Q: What does mBEEF give for CoCu4In (F-43m, No. 216) ((001)-plane biaxial strain: +1.6%, cell clamped out of plane)?
A: The calculated Eg is 0.00 eV.